Calculated properties

LaPt3Se4 [Pm-3n]
functional: DFT-r2SCAN
ΔH<sub>f</sub>: -0.91 eV per atom

Ho2AgIn3 [P3m1]
functional: DFT-r2SCAN
ΔH<sub>f</sub>: -0.55 eV per atom

TiTaO<sub>3</sub>N [P2<sub>1</sub>/c]
functional: r2SCANh
ΔH<sub>f</sub>: -2.73 eV per atom

SrAs2 [P21/c]
functional: r2SCAN+rVV10
ΔH<sub>f</sub>: -0.91 eV per atom

Zr3N4 [Cmmm]
functional: DFT-r2SCAN
ΔH<sub>f</sub>: -1.58 eV per atom

Ga3N2O2F11 [C2/c]
functional: r2SCANh
ΔH<sub>f</sub>: -2.12 eV per atom

Na<sub>2</sub>S<sub>7</sub> [Pbcn]
functional: DFT-HSE06
ΔH<sub>f</sub>: -0.41 eV per atom

Ba<sub>2</sub>PbTiO<sub>6</sub> [Pmc2<sub>1</sub>]
functional: DFT-r2SCAN
ΔH<sub>f</sub>: -2.65 eV per atom

NbSeBr<sub>3</sub> [P2/c]
functional: r2SCAN+rVV10
ΔH<sub>f</sub>: -0.99 eV per atom

Zr<sub>7</sub>TaN<sub>8</sub> [Fm-3m]
functional: DFT-r2SCAN
ΔH<sub>f</sub>: -1.82 eV per atom

BeScAlO<sub>4</sub> [Pnma], spin-paired calculation
functional: r2SCAN+U
ΔH<sub>f</sub>: -3.50 eV per atom

MoRe<sub>3</sub>C<sub>2</sub> [P-6m2]
functional: DFT-r2SCAN
ΔH<sub>f</sub>: -0.09 eV per atom

MgSnO2F2 [Pmmm]
functional: DFT-r2SCAN
ΔH<sub>f</sub>: -2.75 eV per atom

SrAl<sub>2</sub>O(BO<sub>3</sub>)<sub>2</sub> [P-6]
functional: DFT-r2SCAN
ΔH<sub>f</sub>: -3.06 eV per atom

Co<sub>3</sub>(C<sub>2</sub>O<sub>4</sub>)(SeO<sub>3</sub>)<sub>2</sub> [C2/m]
functional: r2SCAN+U
ΔH<sub>f</sub>: -1.20 eV per atom

MgV<sub>2</sub>B<sub>6</sub> [P6/mmm]
functional: DFT-r2SCAN
ΔH<sub>f</sub>: -0.57 eV per atom